First-principles data

formula; space group; functional; mean distance from P to its 4 nearest neighbours [Å]; mean distance from As to its 4 nearest neighbours [Å]
In2Ga2AlAs2P3; Cm; r²SCAN; 2.451; 2.517